Relaxed structures from a DFT study of the gas-phase abstraction Al(C2H5)3 + CF3 → Al(CH3CH)(C2H5)2 + CHF3

They can include metastable forms and fragments. Learned potentials proposed many of the starting structures.

The reactants' complex (1 Al, 7 C, 3 F and 15 H atoms, doublet), relaxed in ωB97X-D3(BJ):
26
pbc="F F F"
Al 0.344 -0.024 -0.748
C 1.736 0.1 0.627
H 2.094 -0.916 0.87
H 2.598 0.594 0.136
C 1.374 0.864 1.908
H 2.221 0.933 2.612
H 0.547 0.378 2.456
H 1.047 1.894 1.693
C -0.665 1.472 -1.507
H -1.605 1.086 -1.942
H -0.087 1.837 -2.378
C -0.957 2.639 -0.553
H -0.027 3.096 -0.176
H -1.539 3.444 -1.034
H -1.532 2.316 0.332
C -1.368 -1.014 0.542
H -1.551 -0.089 1.104
H -1.981 -1.162 -0.356
C -0.822 -2.205 1.248
H -1.646 -2.714 1.788
H -0.395 -2.938 0.548
H -0.062 -1.931 1.995
F 1.254 -1.28 -3.145
C 0.532 -1.604 -2.027
F 1.159 -2.703 -1.497
F -0.671 -2.074 -2.496
